{"compound": "amorphous In-Ga-Zn oxide (In:Ga:Zn = 2:3:1)", "system": "O atom (bonded to 2 In and 1 Ga at 1.86 to 2.29 Å), defect-free, quenched sample 1", "method": "r²SCAN", "remark": "such values missed their lab check; a learned potential made the glass", "¹⁷O QCC (C_Q) [MHz]": 4.92, "quadrupolar asymmetry parameter ηQ": 0.64}
{"compound": "a-In–Ga–Zn–O with cation ratio In:Ga:Zn = 10:1:1", "system": "O atom (neighbours In at 2.11 Å (which has 6 O), In at 2.12 Å (4 O), Zn at 2.13 Å (4 O), In at 2.28 Å (3 O); 3.35 Å from the defect) at an O vacancy (charge 0; the missing O was bonded to 3 In; nearest metals In at 1.3 Å, In at 1.9 Å, In at 2.5 Å, In at 3.6 Å and In at 3.6 Å)", "method": "LAK on r²SCAN geometries", "remark": "such values missed their lab check; a learned potential made the glass; includes a lasting rearrangement of the glass; the sign means little, as η is near 1", "¹⁷O QCC (C_Q) [MHz]": -2.24, "quadrupolar asymmetry parameter ηQ": 0.97}
{"compound": "amorphous InGaZnO4 generated with a cooling rate of 270 K/ps", "system": "O atom (of a hydroxyl; neighbours Ga at 1.88 Å (which has 4 O), In at 2.24 Å (6 O), Zn at 2.25 Å (5 O); H at 1.001 Å; 1.0 Å from the defect) at interstitial H (charge +1; as a hydroxyl; nearest metals Ga at 2.3 Å, Ga at 2.7 Å, Zn at 2.7 Å, In at 2.8 Å and Zn at 3.0 Å)", "method": "LAK on r²SCAN geometries", "remark": "such values missed their lab check; a learned potential made the glass; the sign means little, as η is near 1", "¹⁷O QCC (C_Q) [MHz]": -4.81, "quadrupolar asymmetry parameter ηQ": 0.93}
{"compound": "amorphous In-Ga-Zn oxide (In:Ga:Zn = 1:3:2)", "system": "O atom (of a hydroxyl; neighbours Zn at 1.98 Å (which has 4 O), Ga at 2.08 Å (5 O), In at 2.21 Å (5 O); H at 1.016 Å; 1.02 Å from the defect) at interstitial H (charge -1; as a hydroxyl; nearest metals Zn at 2.2 Å, Ga at 2.5 Å, Ga at 2.7 Å, In at 2.8 Å and Ga at 3.0 Å)", "method": "r²SCAN", "remark": "such values missed their lab check; a learned potential made the glass; it may ionize in a larger cell; metals trap two of the electrons, and in HSE06 such forms are almost never as stable as charge +1; includes a lasting rearrangement of the glass", "¹⁷O QCC (C_Q) [MHz]": -2.14, "quadrupolar asymmetry parameter ηQ": 0.82}
{"compound": "a-In–Ga–Zn–O with cation ratio In:Ga:Zn = 3:1:1", "system": "O atom (bonded to 4 In; 3.88 Å from the defect) at interstitial H (charge -1; as a hydroxyl; nearest metals Zn at 2.5 Å, Ga at 2.5 Å, Zn at 2.5 Å, In at 2.6 Å and In at 2.8 Å)", "method": "HSE06 on r²SCAN geometries", "remark": "such values missed their lab check; a learned potential made the glass; it may ionize in a larger cell; metals trap two of the electrons, and in HSE06 such forms are almost never as stable as charge +1; includes a lasting rearrangement of the glass", "¹⁷O QCC (C_Q) [MHz]": 3.38}
{"compound": "a-In–Ga–Zn–O with cation ratio In:Ga:Zn = 1:1:4", "system": "O atom (bonded to 4 Zn; 2.93 Å from the defect) at an O vacancy holding one H (charge -1; as H on metal; the missing O was bonded to 1 In and 2 Zn; nearest metals Zn at 1.9 Å, Zn at 1.9 Å, In at 2.5 Å, Zn at 3.0 Å and Ga at 3.1 Å)", "method": "r²SCAN", "remark": "such values missed their lab check; a learned potential made the glass; metals trap two of the electrons, and in HSE06 such forms are almost never as stable as charge +1; includes a lasting rearrangement of the glass", "¹⁷O QCC (C_Q) [MHz]": -1.77, "quadrupolar asymmetry parameter ηQ": 0.76}
{"compound": "a-In–Ga–Zn–O with cation ratio In:Ga:Zn = 3:1:2", "system": "O atom (bonded to 3 In and 1 Zn; to 2 In and 1 Zn without the defect; 3.56 Å from the defect) at an O vacancy (charge 0; the missing O was bonded to 3 In and 1 Zn; nearest metals Zn at 1.6 Å, In at 1.9 Å, In at 2.5 Å, In at 2.9 Å and In at 3.1 Å)", "method": "HSE06 on r²SCAN geometries", "remark": "such values missed their lab check; a learned potential made the glass; it may ionize in a larger cell", "¹⁷O QCC (C_Q) [MHz]": 2.13}
{"compound": "a-In–Ga–Zn–O with cation ratio In:Ga:Zn = 4:1:1", "system": "O atom (bonded to 3 In and 1 Zn; 3.65 Å from the defect) at an O vacancy holding one H (charge -1; as H on metal; the missing O was bonded to 3 In and 1 Ga; nearest metals In at 1.6 Å, In at 1.7 Å, In at 2.5 Å, In at 3.3 Å and In at 3.4 Å)", "method": "LAK on r²SCAN geometries", "remark": "such values missed their lab check; a learned potential made the glass; it may ionize in a larger cell; metals trap two of the electrons, and in HSE06 such forms are almost never as stable as charge +1", "¹⁷O QCC (C_Q) [MHz]": 2.33}